## Sc11Ge10 (I4/mmm)
PBEsol results
crystal density: 5.17 g/cm^3
E$_{hull}$ (compound itself excluded from the hull): 14 meV per atom
DOS at the Fermi level: 0.70 per eV per atom

## Rb$_2$GeTeO$_6$ (R3)
r2SCAN results
crystal density: 5.01 g/cm^3
E$_{hull}$ (compound itself excluded from the hull): 29 meV per atom
cohesion energy: 4.07 eV/atom

## Ti2Sn3 (Fmmm)
r2SCAN results
crystal density: 7.02 g/cm^3
E$_{hull}$ (compound itself excluded from the hull): 253 meV per atom
cohesion energy: 3.88 eV/atom
DOS at the Fermi level: 0.43 per eV per atom

## Zr$_5$Sn$_3$O (P6$_3$/mcm)
PBEsol results
crystal density: 7.95 g/cm^3
E$_{hull}$ (compound itself excluded from the hull): -3 meV per atom
DOS at the Fermi level: 0.52 per eV per atom

## Nb4SiC3 (P63/mmc)
r2SCAN results
crystal density: 7.19 g/cm^3
E$_{hull}$ (compound itself excluded from the hull): 55 meV per atom
cohesion energy: 7.27 eV/atom
DOS at the Fermi level: 0.45 per eV per atom

## Ruddlesden–Popper NaLaTiO$_4$
r2SCAN results
crystal density: 4.91 g/cm^3
E$_{hull}$ (compound itself excluded from the hull): 2 meV per atom
cohesion energy: 6.25 eV/atom

## Sr$_3$Al$_2$O$_6$ (tristrontium aluminate) (R3c)
r2SCAN results
crystal density: 4.07 g/cm^3
E$_{hull}$ (compound itself excluded from the hull): 17 meV per atom
cohesion energy: 5.89 eV/atom

## Zn$_3$BeTe$_4$ (I-42m)
r2SCAN results
crystal density: 5.51 g/cm^3
E$_{hull}$ (compound itself excluded from the hull): 7 meV per atom
cohesion energy: 2.70 eV/atom

## Ca$_2$PdAg (P4/mmm)
r2SCAN results
crystal density: 5.25 g/cm^3
E$_{hull}$ (compound itself excluded from the hull): 24 meV per atom
cohesion energy: 3.27 eV/atom
DOS at the Fermi level: 0.41 per eV per atom

## SrCa$_3$Sn$_4$O$_{12}$ (Pm)
r2SCAN+rVV10 results
crystal density: 5.81 g/cm^3
E$_{hull}$ (compound itself excluded from the hull): 8 meV per atom
cohesion energy: 5.40 eV/atom

## Pb$_{18}$TiSnO$_{22}$ (I4), spin-unpolarized
HSE06+D3 results
crystal density: 9.44 g/cm^3

## La$_5$RuTe$_4$ (C2/m)
r2SCAN results
crystal density: 6.52 g/cm^3
E$_{hull}$ (compound itself excluded from the hull): 17 meV per atom
cohesion energy: 5.03 eV/atom
DOS at the Fermi level: 0.79 per eV per atom

## InGaTe (P21/m)
r2SCAN+rVV10 results
crystal density: 6.07 g/cm^3
E$_{hull}$ (compound itself excluded from the hull): 100 meV per atom
cohesion energy: 2.92 eV/atom
DOS at the Fermi level: 0.10 per eV per atom

## Nb$_4$N$_3$ (P-31m)
r2SCAN results
crystal density: 8.08 g/cm^3
E$_{hull}$ (compound itself excluded from the hull): 155 meV per atom
cohesion energy: 6.79 eV/atom
DOS at the Fermi level: 0.49 per eV per atom
experimental value: NbN0.75 (alloy, tetragonal, I4/mmm): density = 8.32 g/cm³ (300 K, 42.9 at.% N)

## KCu3Se2 (C2/m)
r2SCAN results
crystal density: 5.46 g/cm^3
E$_{hull}$ (compound itself excluded from the hull): 23 meV per atom
cohesion energy: 3.45 eV/atom

## AgZn2AlTe4 (I-42m)
r2SCAN+rVV10 results
crystal density: 5.51 g/cm^3
E$_{hull}$ (compound itself excluded from the hull): 5 meV per atom
cohesion energy: 2.98 eV/atom

## HfTi3N4 (R-3m)
r2SCAN results
crystal density: 7.82 g/cm^3
E$_{hull}$ (compound itself excluded from the hull): 34 meV per atom
cohesion energy: 6.86 eV/atom
DOS at the Fermi level: 0.39 per eV per atom

## Zr$_3$FeN (Cmcm)
r2SCAN results
crystal density: 6.96 g/cm^3
E$_{hull}$ (compound itself excluded from the hull): 47 meV per atom
cohesion energy: 6.15 eV/atom
DOS at the Fermi level: 0.68 per eV per atom

## fluorite-type NbH2 (Fm-3m)
r2SCAN results
crystal density: 6.71 g/cm^3
E$_{hull}$ (compound itself excluded from the hull): -31 meV per atom
cohesion energy: 3.97 eV/atom
DOS at the Fermi level: 0.31 per eV per atom
experimental value: cohesive energy = 4.13 eV per atom

## LiScSe$_2$ (R-3m)
r2SCAN results
crystal density: 4.22 g/cm^3
E$_{hull}$ (compound itself excluded from the hull): -64 meV per atom

## Sr$_2$MgWO$_6$ (strontium magnesium tungstate) (C2/m)
r2SCAN results
crystal density: 6.45 g/cm^3
E$_{hull}$ (compound itself excluded from the hull): -56 meV per atom
cohesion energy: 6.04 eV/atom

## YCu$_6$O$_8$ (Fm-3m)
r2SCAN results
crystal density: 5.06 g/cm^3
E$_{hull}$ (compound itself excluded from the hull): 57 meV per atom
cohesion energy: 4.59 eV/atom
DOS at the Fermi level: 0.09 per eV per atom

## beta-tantalum metal (P4$_2$/mnm)
PBEsol results
crystal density: 16.64 g/cm^3
E$_{hull}$ (compound itself excluded from the hull): 13 meV per atom
DOS at the Fermi level: 0.82 per eV per atom
experimental value: density = 16.326 g/cm³ (β)

## wurtzite-derived Mg$_2$SbN$_3$
r2SCAN results
crystal density: 4.35 g/cm^3
cohesion energy: 3.92 eV/atom